harmonic transition-state theory on rev-vdW-DF2 predicts that Ta(NH)F4* → TaF4* + NH* on the N-terminated ε-TaN(10-11) surface (remark: this method missed its lab check on barriers) has a log10 of the forward rate coefficient in s⁻¹ at 200 °C of 8.4, a log10 of the forward rate coefficient in s⁻¹ at 300 °C of 9.3, a log10 of the forward rate coefficient in s⁻¹ at 400 °C of 9.9 and a log₁₀(k_−1/s⁻¹), reverse step, per site with θ = 1 for each reacting adsorbate, T = 300 °C of 5.1.
DFT (LDA) gives ZrO2, polar orthorhombic Pca21 structure, O sublattice 1.56% vacant with no charge compensation ((001) film under 0% biaxial epitaxial strain, Zr32O63 cell) (remark: not checked against measurements) an a lattice parameter of 5.213 Å, a cell length b of 5.016 Å and a lattice constant c of 5.020 Å.
HSE06 (relaxed in HSE06) predicts that amorphous indium gallium oxide (In:Ga = 3:1 in atomic ratio) with interstitial oxygen (site-averaged value) (remark: a learned potential made the glass; not checked against measurements, and a related check on crystals missed; the RPA puts such levels lower in energy) has a (0/2-) defect level below the bottom of the conduction band of 0.64 eV.
ωB97M-V//r2SCAN+rVV10 predicts that the reaction Hf(hfac)4* → Hf vacancy + Hf(hfac)4(g) at a top Hf atom (originally bonded to 5 F and 1 O) on amorphous HfO2 with 6.7 F/nm² (periodic surface cell, 1.19 nm² in area) (remark: not checked against measurements; a state may be metastable; crowded by its periodic images; one patch of a glass that a learned potential made; the surface is metastable, as it has a lower form) has an energy required for desorption of the etch product of 3.45 eV.
DFT-HSE06 predicts that a vacancy of O next to interstitial H in hexagonal La2O3 (P-3m1) (charge -2, spin 3/2, on the O site with 4 La at a mean 2.39 Å, about C3v symmetry, nucleus: La with 6 O at 2.41 to 2.78 Å, with the most spin) (remark: the ground state is unsure) has a local spin population from Voronoi analysis of 0.437 electrons, an integrated s spin density inside the atomic PAW sphere of 0.010 electrons, a p-projected spin magnetization within the atom's PAW sphere of 0.017 electrons, an atomic d spin population ρd (PAW sphere) of 0.168 electrons and a f-orbital spin population in the atom's PAW sphere of 0.016 electrons.
HSE06 on r2SCAN geometries gives a Zn atom (bonded to 4 O; 3.68 Å from the defect) at interstitial H (charge -1; as a hydroxyl; nearest metals Zn at 2.3 Å, Zn at 2.4 Å, Zn at 2.5 Å, In at 2.8 Å and Zn at 3.0 Å) in a-InZnO (In:Zn = 1:2) (remark: such values missed their lab check; a learned potential made the glass; metals trap two of the electrons, and in HSE06 such forms are almost never as stable as charge +1) a C_Q(⁶⁷Zn) of 28.6 MHz.
r2SCAN+rVV10 predicts that ZrO2:Ti (Pca2₁, Ti on 6.25% of cation sites) ((001)-oriented film at +1% biaxial strain, single Zr30Ti2O64 special quasirandom structure) has a mass density of 5.863 g/cm³ and an effective infrared-active mode frequency of 287 1/cm.
DFT-HSE06 predicts that interstitial N in β-Ga2O3 (C2/m) (net spin 0 μB at charge +3 and 1 μB at charge +2, in a metastable form at charge +3) (remark: the same atoms are lower as another defect; such values missed their lab check) has an emission linewidth at 0 K for electron capture by the +3 charge state of 0.63 eV.
LAK + Boltzmann transport with a constant mean free path gives Pd2In3 (P-3m1) (r2SCAN structure) (remark: not checked against measurements) a transverse orbital magnetoresistance ratio averaged over three axes for field times mean free path of 100 T nm of 1.0 %, a transverse orbital magnetoresistance ratio averaged over three axes for field times mean free path of 1000 T nm of 33 %, a longitudinal Lorentz-force magnetoresistance Δρ/ρ0 (three-axis mean, B × mean free path = 100 T nm) of 0.49 % and a longitudinal Lorentz-force magnetoresistance Δρ/ρ0 (three-axis mean, B × mean free path = 1000 T nm) of 11 %.
transition-state theory on HSE06-D3(BJ)//r2SCAN+rVV10 gives the reaction C2H5* → H* + C2H4(g) (β-hydride elimination; the group's β H atom goes to a surface P atom that is bonded to its site) at the two atoms of one dimer (In-C2H5 and bare P) on otherwise bare InP(001)(2×4) mixed-dimer surface (slab model with a 2.77 nm² lateral cell) (remark: not checked against measurements) a base-10 logarithm of the barrier-crossing rate constant in s⁻¹ at 400 °C of 6.0, a base-10 logarithm of the barrier-crossing rate constant in s⁻¹ at 550 °C of 7.2 and a base-10 logarithm of the barrier-crossing rate constant in s⁻¹ at 700 °C of 8.0.
PBEsol ΔSCF on r2SCAN+rVV10 geometries gives a surface Ti atom (bonded to 3 O, and to N of the adsorbate; 0.6 Å above the adsorbate-free surface's top heavy atom) beside intact adsorbed NH2 on O-terminated TiN(111) (1 ML of O on the sites of the next N layer, with H on one third of the O atoms) (at a coverage of 1.08/nm²) (remark: its lab check passed, but had no case like this; an idealized termination; at best metastable, as a reacted form is lower; a bond of the surface opens) a ΔEB(Ti 2p3/2) relative to the substrate line of 1.01 eV.
binary-encounter-Bethe (BEB) theory on Hartree-Fock orbitals with an ωB97M-V threshold gives gaseous Si(OH)(OMe)3 (name: hydroxytrimethoxysilane) (remark: not checked against measurements) a Maxwellian EII rate coefficient at kT_e = 2 eV of 1.9e-16 m³/s, a Maxwellian EII rate coefficient at kT_e = 3 eV of 1.9e-15 m³/s, a Maxwellian EII rate coefficient at kT_e = 5 eV of 1.5e-14 m³/s and a Maxwellian EII rate coefficient at kT_e = 10 eV of 9.3e-14 m³/s.
r2SCAN + spin-orbit coupling predicts that SrAu2Al2 (No. 129) (after r2SCAN structural relaxation) has a ballistic conductance per unit area across the (001) plane of 0.247 ×10¹⁵ S/m², a ballistic conductance per unit area across the (100) plane of 0.586 ×10¹⁵ S/m², a ballistic conductance per unit area across the (110) plane of 0.571 ×10¹⁵ S/m², a ballistic conductance per unit area across the (101) plane of 0.559 ×10¹⁵ S/m² and a ballistic conductance per unit area across the (111) plane of 0.558 ×10¹⁵ S/m².
LAK on r2SCAN geometries gives an O atom (bonded to 3 In; 3.62 Å from the defect) at an O vacancy (charge 0; the missing O was bonded to 4 In; nearest metals In at 1.6 Å, In at 1.8 Å, In at 2.2 Å, In at 2.5 Å and In at 3.6 Å) in amorphous In2O3 (remark: such values missed their lab check; a learned potential made the glass) a ¹⁷O C_Q of 4.33 MHz.
scalar-relativistic r2SCAN gives a two-atom system of uncharged F and Tl in free space (lowest-energy state found, ratio of the interatomic potential to the unscreened nuclear repulsion) (remark: not checked against measurements) a screening function Φ(R = 0.6 Å) of 0.0359, a screening function Φ(R = 0.7 Å) of 0.0244 and a screening function Φ(R = 0.8 Å) of 0.0169.
CCSD(T)//ωB97X-D3(BJ) gives dissociative attachment (e + Ir(PF3) → PF3⁻ + Ir, gas phase) (remark: not checked against measurements; includes a large, rough spin-orbit shift) a minimum energy thermochemically required for the reaction at 0 K of 3.11 eV.